Computed values

PBEsol predicts that orthorhombic Co$_3$Fe (space group Pmmm) has a net magnetization of 1.80 μB per atom.
PBE predicts that rhombohedral ordered Mg$_{0.75}$Zn$_{0.25}$O (space group R$\bar{3}$m) (uniaxial strain ∥ [11$\bar{2}$0]: +0.5%) has a mean atomic volume of 9.8 Å3/atom.
HSE06@PBE predicts that MgCdTe2 (space group R3m) (-1% biaxial strain in the (0001) plane) has a calculated minimum direct band gap of 2.123 eV.
PBE predicts that tetragonal ordered HfSn$_{0.5}$Si$_{0.5}$O$_4$ (space group I$\bar{4}$m2) (uniaxial strain ∥ [110]: +1.2%) has a calculated bandgap of 3.36 eV.
PBEsol predicts that orthorhombic TiHfN (space group Pmn2$_1$) (remark: doubtful: the average over energy may be far from the value at the Fermi level itself, and can even change the other way) has a near-Fermi-level density of states (DOS, window half-width ≈ 0.2 eV) of 0.466 states/eV per atom.
PBEsol predicts that monoclinic Ag$_3$Ni$_3$Mo$_2$ (space group Pm) (+1.5% shear deformation between [010] and [100]) has a mean nearest-neighbour distance of 2.525 Å, a minimum first-shell distance around Ag of 2.599 Å and a maximum first-shell bond length around silver of 2.930 Å.
HSE06@PBE gives monoclinic Zn$_2$CdTe$_3$ (space group Cm) (Cm site ordering, fraction of unlike pairs = 39%) a calculated bandgap of 1.62 eV.
PBE gives orthorhombic AlCu$_5$Fe$_2$ (space group Pbam) a heat of formation of 0.04 eV/atom.
PBEsol gives ZrTiO4 (space group Pmma) (+1.5% uniaxial strain along [010], other dimensions held) an electron effective mass m* of 0.71 mₑ.
SevenNet-0 (machine-learned potential) predicts that Sr2HfRuO6 (space group P4/mmm) has a mean atomic volume of 13.5 Å3/atom.
Measurements on Pb3P2O8 (C2/c) find a density of 7.45 g/cm³. rev-vdW-DF2 gives β-Pb$_3$P$_2$O$_8$ (space group R$\bar{3}$m) a unit-cell edge length a of 5.493 Å, a c-axis length of 20.26 Å, a crystallographic density D$_x$ of 7.637 g/cm3, a mean nearest-neighbour distance of 1.762 Å, a minimum first-shell distance around Pb of 2.375 Å and a maximum first-shell bond length around lead of 2.603 Å.
r2SCAN predicts that monoclinic NiSr$_3$Si$_2$O$_8$ (space group C2/c) has a calculated gap between occupied and unoccupied bands at the sampled k-points (may overestimate the band gap, reported as 0 below 0.1 eV) of 2.98 eV.
LDA gives orthorhombic TaW (space group Cmmm) a near-Fermi-level density of states (DOS, window half-width ≈ 0.2 eV) of 0.740 states/eV per atom and a ⟨v$_F$⟩ of 6.477 10⁵ m/s.
Experiment gives unstrained CdCO3 (calcite type (otavite), R-3c) a = 4.92, c = 16.298 Å (299 K, X-ray diffraction). Experiment gives unstrained CdCO3 (otavite, R-3c) a density of 5.0265 g/cm³ (X-ray). PBE gives otavite (cadmium carbonate) (biaxially strained by -1.2% in the (10$\bar{1}$0) plane) a c-axis length of 16.43 Å, a crystallographic density D$_x$ of 4.806 g/cm3, a mean nearest-neighbour distance of 1.502 Å, a minimum first-shell distance around C of 1.298 Å, a maximum first-shell bond length around carbon of 1.299 Å and a strain component in the direction normal to (10$\bar{1}$0) of 1.152 %.
PBEsol gives orthorhombic ordered GaTe$_{0.75}$S$_{0.25}$ (space group Cmmm) (remark: doubtful: it includes the strain energy of another functional's geometry) a heat of formation of -0.25 eV/atom.
PBE+D3(BJ) gives AgBiO2 (space group P4mm) a heat of formation of -0.60 eV/atom.